{"compound": "NbCo2", "space_group": "P6_3/mmc", "system": "(10-10) surface, 12.2 Å thick", "method": "r²SCAN", "electronic density of states near the Fermi level (within about 0.2 eV) [states/eV per atom]": 0.951, "spin polarization ratio near the Fermi energy [%]": -26.44, "largest on-site spin moment [μB]": 1.950}
{"compound": "MgHfZn", "space_group": "P4/nmm", "method": "r²SCAN", "electronic density of states near the Fermi level (within about 0.2 eV) [states/eV per atom]": 0.467}